* pristine Cu2O (111) facet, Mo atom (bonded to 6 C, and to 2 Cu of the surface) of intact adsorbed Mo(CO)6, surface concentration Γ = 0.81 nm⁻²: r2SCAN+rVV10 (remark: another termination may be more stable; the surface is metastable, as it has a lower form; partly dissociated, with a bond stretched by over 18%; includes a rearrangement of the slab; a bond of the surface opens) length of the shortest molybdenum–carbon bond 2.00 angstrom, maximum Mo–C bond length 2.43 angstrom, shortest adsorbate–surface Mo–Cu distance 2.77 angstrom, Mo-Cu bond length to surface (max) 2.91 angstrom, vertical position with respect to the top non-H surface atom prior to adsorption 1.8 angstrom